Calculated properties

Q: What does DFT-HSE06 give for Li on Ga's site next to Zn on Ga's site in beta-Ga2O3 (C2/m) (in its lowest form at each charge) (remark: the pair may not be bound; the supercell may bias an open shell's anisotropy; its two charges lie on unlike sites or axes; not checked against measurements)?
A: The (-1/-2) charge transition level above the VBM at -1.5% hydrostatic volume change is 1.827 eV, the (-1/-2) charge transition level above the VBM at +1.5% hydrostatic volume change is 1.853 eV, the Fermi level above E$_V$ at which the stable charge state changes between -1 and -2, with -2% biaxial strain in the (001) plane is 1.641 eV, the Fermi level above E$_V$ at which the stable charge state changes between -1 and -2, with +2% biaxial strain in the (001) plane is 1.876 eV, the CTL (-1/-2) referenced to the valence band edge at -1% strain, uniaxial loading along [100] is 1.751 eV and the CTL (-1/-2) referenced to the valence band edge at +1% strain, uniaxial loading along [100] is 1.923 eV.

Q: What does DFT-HSE06 give for the Ga$_\text{In}$–V$_\text{In}$ center in cubic In$_2$O$_3$ (lowest-energy configuration for each charge state) (remark: its two charges lie on unlike sites or axes; not checked against measurements)?
A: The (-1/-3) charge transition level above the VBM at -1.5% hydrostatic volume change is 2.328 eV, the (-1/-3) transition level above the valence band maximum under -2% biaxial (001) in-plane strain, for the lowest-energy orientation is 2.383 eV, the (-1/-3) transition level above the valence band maximum under +2% biaxial (001) in-plane strain, for the lowest-energy orientation is 2.148 eV, the Fermi level above E$_V$ at which the stable charge state changes between -1 and -3, for the lowest-energy defect orientation at -1% strain under uniaxial stress along [110] is 2.286 eV and the Fermi level above E$_V$ at which the stable charge state changes between -1 and -3, for the lowest-energy defect orientation at +1% strain under uniaxial stress along [110] is 2.223 eV.

Q: What does DFT-HSE06 give for the Ni$_\text{Hf}$ defect in hafnon (HfSiO$_4$) (lowest-energy configuration for each charge state) (remark: the supercell may bias an open shell's anisotropy; not checked against measurements)?
A: The (0/-1) charge transition level above the VBM at -1.5% hydrostatic volume change is 0.948 eV, the (0/-1) charge transition level above the VBM at +1.5% hydrostatic volume change is 1.178 eV, the Fermi level above E$_V$ at which the stable charge state changes between 0 and -1, with -2% biaxial strain in the (001) plane is 0.996 eV, the Fermi level above E$_V$ at which the stable charge state changes between 0 and -1, with +2% biaxial strain in the (001) plane is 1.148 eV, the Fermi level above E$_V$ at which the stable charge state changes between 0 and -1, for the lowest-energy defect orientation at -1% strain under uniaxial stress along [100] is 1.055 eV and the Fermi level above E$_V$ at which the stable charge state changes between 0 and -1, for the lowest-energy defect orientation at +1% strain under uniaxial stress along [100] is 1.090 eV.

Task: estimate the DFT-HSE06 result for the C$_\text{Si}$–C$_\text{Si}$ center in 4H-SiC (P6$_3$mc) (lowest-energy configuration for each charge state) (remark: the pair may not be bound; a charge isn't stable at this strain; not checked against measurements).
Answer: (+1/0) charge transition level above the VBM at -1.5% hydrostatic volume change 0.132 eV and Fermi level above E$_V$ at which the stable charge state changes between +1 and 0, with -2% biaxial strain in the (001) plane -0.185 eV